Q: What does transition-state theory on rev-vdW-DF2//r2SCAN+rVV10 give for the reaction MoCl5 → MoCl3* + Cl* + Cl* (in which further bonds part too) on bare (001) face of TiSi₂ in the C54 structure (Strukturbericht notation) (1.57 nm² cell, gas at 10 Pa) (remark: this method missed its lab check on sticking probabilities; other bonds change too; the slab has a lower form)?
A: The Arrhenius activation energy for reaction from the adsorbed state (250 °C) is 0.22 eV, the log10 of the rate constant from the adsorbed state in s⁻¹ at 250 °C is 10.6, the log10 of the backward rate constant (s⁻¹) at 250 °C is 5.6 and the log10 γ (γ = reaction probability per collision) at 250 °C is 0.0.

Task: estimate the transition-state theory on optB88-vdW//r2SCAN+rVV10 result for the reaction Hf(NMe2)4 → C8H23HfN4* + H* (by C-H scission; Hf(NMe2)4 = tetrakis(dimethylamido)hafnium) at a full inhibitor layer of butanoic acid (bound by nPrCOOH → C4H7O2* + ½ H2; 6.3 per nm²) on bare Ru(0001) (1.57 nm² cell, gas at 10 Pa) (remark: not checked against measurements; from a constrained structure, not a true saddle; the inhibitors move aside, over an unknown barrier; with estimated vibrations).
Answer: Arrhenius activation energy for reaction from the adsorbed state (250 °C) 7.46 eV, log10 of the rate constant from the adsorbed state in s⁻¹ at 250 °C -63.2 and log10 γ (γ = reaction probability per collision) at 250 °C -76.1

Q: What does transition-state theory on r2SCAN+rVV10 give for the reaction MoCl4* + H2 → MoHCl3* + HCl on β-Si3N4(0001) with 6.0 OH and 6.0 NH per nm², carrying the product of O-H* + MoCl5 → O-MoCl4* + HCl (1.50 nm² cell, gas at 10 Pa) (remark: not checked against measurements; the precursor's own reaction is doubtful; the slab has a lower form)?
A: The Arrhenius activation energy for reaction from the adsorbed state (250 °C) is 0.93 eV, the lg(A/s⁻¹) for the forward reaction of the adsorbed reactant, T = 250 °C is 8.5, the log10 of the rate constant from the adsorbed state in s⁻¹ at 250 °C is -0.4, the log10 of the backward rate constant (s⁻¹) at 250 °C is 9.0, the Arrhenius activation energy for product desorption into the gas phase at 250 °C is 0.29 eV and the log10 of the frequency factor for desorption of the gaseous product in s⁻¹ at 250 °C is 15.0.

Q: What does transition-state theory on rev-vdW-DF2//r2SCAN+rVV10 give for the reaction Ru(tmm)(CO)3 → Ru(tmm)(CO)2* + CO* (Ru(tmm)(CO)3 = tricarbonyl(trimethylenemethane)ruthenium) at a full inhibitor layer of hexafluoroacetylacetone (enol) (bound by Hhfac → C5HO2F6* + ½ H2; 2.7 per nm²) on Cu(111) (clean surface) (1.48 nm² cell, gas at 10 Pa) (remark: not checked against measurements; a higher saddle may lie on the way; from a constrained structure, not a true saddle; the inhibitors move aside, over an unknown barrier; with estimated vibrations)?
A: The Arrhenius activation energy for reaction from the adsorbed state (250 °C) is 2.32 eV, the log10 of the rate constant from the adsorbed state in s⁻¹ at 250 °C is -9.4 and the lg(rf / s⁻¹) per site, reverse reaction excluded, T = 250 °C is -20.8.

Task: estimate the transition-state theory on HSE06-D3(BJ)//r2SCAN+rVV10 result for the reaction C4H10O3P* + H2 → BuPO3H2 + H* at a full inhibitor layer of butylphosphonic acid (bound by BuPO3H2 + OH* → PC4H10O3* + H2O; 3.4 per nm²) on amorphous SiO₂ surface with an OH density of 4.1 nm⁻² (1.45 nm² cell, gas at 10 Pa) (remark: r2SCAN+rVV10 missed its lab check on layers' densities and losses; one patch of a glass that a learned potential made; the slab has a lower form).
Answer: Arrhenius activation energy for reaction from the adsorbed state (250 °C) 1.40 eV, log10 of the rate constant from the adsorbed state in s⁻¹ at 250 °C -4.3, log10 of the backward rate constant (s⁻¹) at 250 °C 3.9, Arrhenius activation energy for product desorption into the gas phase at 250 °C 1.34 eV, log10(k_des/s⁻¹) of the gaseous product at 250 °C 6.5 and log10 γ (γ = reaction probability per collision) at 250 °C -17.1

Task: estimate the transition-state theory on rev-vdW-DF2//r2SCAN+rVV10 result for the reaction Ru(EtCp)2 → C14H17Ru* + H* (by C-H scission; Ru(EtCp)2 = bis(ethylcyclopentadienyl)ruthenium) at a full inhibitor layer of bis(dimethylamino)dimethylsilane (bound by SiMe2(NMe2)2 → SiC4H12N* + C2H6N*; 1.3 per nm²), less one molecule per cell, on W(110) (clean surface) (1.48 nm² cell, gas at 10 Pa) (remark: not checked against measurements; with estimated vibrations).
Answer: Arrhenius activation energy for reaction from the adsorbed state (250 °C) 0.59 eV, log10 of the rate constant from the adsorbed state in s⁻¹ at 250 °C 7.4, log10 of the backward rate constant (s⁻¹) at 250 °C 4.4 and log10 γ (γ = reaction probability per collision) at 250 °C 0.0

Task: estimate the transition-state theory on rev-vdW-DF2//r2SCAN+rVV10 result for the reaction N-H* + Ge2H6 → N-GeH3* + GeH4 on a-Si₂N₂O with NH₂, OH and NH surface densities of 1.7, 3.4 and 3.4 nm⁻² (1.18 nm² cell, gas at 10 Pa) (remark: this method missed its lab check on sticking probabilities; a higher saddle may lie on the way; an approximate top, which may be no true saddle; its edge-sharing tetrahedra may be unusually reactive; one patch of a glass that a learned potential made; the slab has a lower form; with estimated vibrations).
Answer: Arrhenius activation energy for reaction from the adsorbed state (250 °C) 1.61 eV, log10 of the rate constant from the adsorbed state in s⁻¹ at 250 °C -3.6, log10 of the backward rate constant (s⁻¹) at 250 °C 0.6 and log10 γ (γ = reaction probability per collision) at 250 °C -16.7

Q: What does transition-state theory on rev-vdW-DF2//r2SCAN+rVV10 give for the reaction MoCl5 → MoCl4* + Cl* at a full inhibitor layer of acetylacetone (enol) (bound by Hacac → C5H7O2* + ½ H2; 3.4 per nm²) on bare TiN(100) (1.78 nm² cell, gas at 10 Pa) (remark: not checked against measurements; each molecule is taken to wait as the bound ion; the adsorbed precursor is ionized, so this holds only at about one per cell; with estimated vibrations)?
A: The Arrhenius activation energy for reaction from the adsorbed state (400 °C) is 1.47 eV, the log10 of the rate constant from the adsorbed state in s⁻¹ at 400 °C is -0.2 and the lg(rf / s⁻¹) per site, reverse reaction excluded, T = 400 °C is -0.4.

Q: What does transition-state theory on r2SCAN+rVV10 give for the reaction [C4H9O3P]H* + Hf(NMe2)4 → [C4H9O3P]Hf(NMe2)3* + HNMe2 (Hf(NMe2)4 = tetrakis(dimethylamido)hafnium) at a full inhibitor layer of butylphosphonic acid (bound by BuPO3H2 → PC4H10O3* + ½ H2; 5.9 per nm²) on Mo(110) (clean surface) (1.54 nm² cell, gas at 10 Pa) (remark: not checked against measurements; from a constrained structure, not a true saddle; with estimated vibrations)?
A: The Arrhenius activation energy for reaction from the adsorbed state (250 °C) is 5.40 eV, the lg(A/s⁻¹) for the forward reaction of the adsorbed reactant, T = 250 °C is 9.1, the log10 of the rate constant from the adsorbed state in s⁻¹ at 250 °C is -42.9 and the log10 γ (γ = reaction probability per collision) at 250 °C is -57.7.

Q: What does transition-state theory on rev-vdW-DF2//r2SCAN+rVV10 give for the reaction O-H* + Ti(NMe2)4 → O-Ti(NMe2)3* + HNMe2 (Ti(NMe2)4 = tetrakis(dimethylamido)titanium) at a full inhibitor layer of aniline (bound by aniline + OH* → C6H6N* + H2O; 2.7 per nm²), less one molecule per cell, on amorphous TiO₂ surface with an OH density of 4.1 nm⁻² (1.46 nm² cell, gas at 10 Pa) (remark: not checked against measurements; one patch of a glass that a learned potential made; with estimated vibrations)?
A: The Arrhenius activation energy for reaction from the adsorbed state (250 °C) is 0.74 eV, the log10 of the rate constant from the adsorbed state in s⁻¹ at 250 °C is 6.0, the log10 of the backward rate constant (s⁻¹) at 250 °C is -0.6 and the log10 γ (γ = reaction probability per collision) at 250 °C is -3.8.

Task: estimate the transition-state theory on rev-vdW-DF2//r2SCAN+rVV10 result for the reaction Ru(EtCp)2 → C14H17Ru* + H* (by C-H scission, and then H2O leaves to the gas; Ru(EtCp)2 = bis(ethylcyclopentadienyl)ruthenium) at a full inhibitor layer of aniline (bound by aniline + OH* → C6H6N* + H2O; 4.2 per nm²), less one molecule per cell, on Cu2O(100) with 5.6 bridging OH per nm² (a model of copper's native oxide) (1.43 nm² cell, gas at 10 Pa) (remark: not checked against measurements; an unconfirmed saddle; with estimated vibrations).
Answer: Arrhenius activation energy for reaction from the adsorbed state (250 °C) 1.40 eV, log10 of the rate constant from the adsorbed state in s⁻¹ at 250 °C -1.1, log10 of the backward rate constant (s⁻¹) at 250 °C 10.4 and log10 γ (γ = reaction probability per collision) at 250 °C -16.0

Task: estimate the transition-state theory on HSE06-D3(BJ)//r2SCAN+rVV10 result for the reaction O-H* + SiMe3(NMe2) → O-SiMe3* + HNMe2 (SiMe3(NMe2) = (dimethylamino)trimethylsilane) on Si(100)-(2×1) with one Si–OH and one Si–H per dimer and all Si–OH sites along the same edge of the row (1.18 nm² cell, gas at 10 Pa) (remark: r2SCAN+rVV10 missed its lab check on sticking probabilities).
Answer: Arrhenius activation energy for reaction from the adsorbed state (250 °C) 0.67 eV, log10 of the rate constant from the adsorbed state in s⁻¹ at 250 °C 4.9, log10 of the backward rate constant (s⁻¹) at 250 °C -1.5 and log10 γ (γ = reaction probability per collision) at 250 °C -5.7

Task: estimate the transition-state theory on optB88-vdW//r2SCAN+rVV10 result for the reaction [C11H19O2]* + HfCl4 → Cl* + [C11H19O2]HfCl3* at a full inhibitor layer of 2,2,6,6-tetramethyl-3,5-heptanedione (enol) (bound by Hthd + OH* → C11H19O2* + H2O; 1.7 per nm²) on amorphous HfO2 with 6.7 OH per nm² (1.19 nm² cell, gas at 10 Pa) (remark: not checked against measurements; an unconfirmed saddle; one patch of a glass that a learned potential made; with estimated vibrations).
Answer: Arrhenius activation energy for reaction from the adsorbed state (250 °C) 0.41 eV, log10 of the rate constant from the adsorbed state in s⁻¹ at 250 °C 7.5 and lg(rf / s⁻¹) per site, reverse reaction excluded, T = 250 °C -0.3

Q: What does transition-state theory on HSE06-D3(BJ)//r2SCAN+rVV10 give for the reaction Mo(cht)(CO)3 → Mo(cht)(CO)2* + CO (Mo(cht)(CO)3 = tricarbonyl(cycloheptatriene)molybdenum) at a full inhibitor layer of (dimethylamino)trimethylsilane (bound by SiMe3(NMe2) + H* → SiC3H9* + C2H7N; 2.7 per nm²) on amorphous Al₂O₃ surface with an OH density of 7.2 nm⁻² (1.11 nm² cell, gas at 10 Pa) (remark: not checked against measurements; a spectator ligand has slipped on or left its metal; one patch of a glass that a learned potential made; the slab has a lower form; with estimated vibrations)?
A: The Arrhenius activation energy for reaction from the adsorbed state (250 °C) is 2.25 eV, the log10 of the rate constant from the adsorbed state in s⁻¹ at 250 °C is -9.9, the log10 of the backward rate constant (s⁻¹) at 250 °C is 9.1 and the log10 γ (γ = reaction probability per collision) at 250 °C is -20.6.

Task: estimate the transition-state theory on HSE06-D3(BJ)//r2SCAN+rVV10 result for the reaction BCl3 → BCl2* + Cl* (with further changes of bonds, opening one of the surface's Si-Ge bonds) on Cl-terminated Si₀.₅Ge₀.₅(100)-(2×1) (one Cl per dimer atom) (1.22 nm² cell, gas at 10 Pa) (remark: r2SCAN+rVV10 missed its lab check on sticking probabilities; one random arrangement of the alloy).
Answer: Arrhenius activation energy for reaction from the adsorbed state (250 °C) 1.88 eV, log10 of the rate constant from the adsorbed state in s⁻¹ at 250 °C -6.6 and lg(rf / s⁻¹) per site, reverse reaction excluded, T = 250 °C -15.7

Task: estimate the transition-state theory on r2SCAN+rVV10 result for the reaction O-H* + MoCl5 → O-MoCl4* + HCl at a full inhibitor layer of bis(dimethylamino)dimethylsilane (bound by SiMe2(NMe2)2 + 2 H* → SiC4H13N* + C2H7N; 2.0 per nm²), less one molecule per cell, on amorphous WO3 with 4.1 OH per nm² (a model of tungsten's native oxide) (1.46 nm² cell, gas at 10 Pa) (remark: not checked against measurements; a structure isn't fully relaxed; from a constrained structure, not a true saddle; one patch of a glass that a learned potential made; with estimated vibrations).
Answer: Arrhenius activation energy for reaction from the adsorbed state (400 °C) 0.45 eV, lg(A/s⁻¹) for the forward reaction of the adsorbed reactant, T = 400 °C 13.2, log10 of the rate constant from the adsorbed state in s⁻¹ at 400 °C 9.8 and log10 γ (γ = reaction probability per collision) at 400 °C 0.0